HfF4(100) surface with one added formula unit of HfF4, ligand transfer F* + Sn(acac)2 → acac* + SnF(acac), which hands acac to the added Hf atom (originally bonded to 6 F), cell area 1.52 nm² | r2SCAN+rVV10 | O-Hf distance at the transition state (a bond that the reaction forms): 2.03 Å | Sn-F distance at the transition state (a bond that the reaction forms): 2.44 Å | Sn-O distance at the transition state (a bond that the reaction breaks, shorter of two): 2.25 Å | Sn-O distance at the transition state (a bond that the reaction breaks, longer of two): 2.87 Å | F-Hf distance at the transition state (a bond that the reaction breaks): 1.97 Å | lower bound on the transition state's imaginary frequency: 54 cm-1